Simulation summary

Crystal	Symmetry	Case	Functional	Remark	Result	expt.
CrB	Cmcm	+1.2% shear strain between [100] and [010]	HSE06 hybrid DFT	-	calculated band gap 0.0 eV	unstrained CrB (orthorhombic, Bf type, Cmcm): band gap 0 eV (metallic, no gap)
tetragonal CoNi₂Al₃	No. 123	-	r2SCAN+rVV10	doubtful: it includes the strain energy of another functional's geometry	formation energy -0.6 eV atom⁻¹	-
TiMoGe2	Imm2	-	r2SCAN meta-GGA	-	volumetric mass density 7.835 g/cc; avg. NN distance r_NN 2.701 Å; a-axis length 3.470 Å; cell length b 4.139 Å; c lattice constant 8.531 Å; mean bond length between the Ge site and its 12 nearest neighbours 2.808 Å	-
tetragonal KRbLiVTe₄	No. 82	-	DFT-LDA	-	calculated band gap 0.5 eV	-